Calculated properties

At the r2SCAN with semicore states level, an O atom (bonded to 2 In, 1 Ga and 1 Zn at 1.86 to 2.43 Å) in amorphous InGaZnO4 (cooled at 270 K/ps) (defect-free, quenched sample 7) (remark: such values missed their lab check; a learned potential made the glass) shows a ¹⁷O C_Q of -3.57 MHz.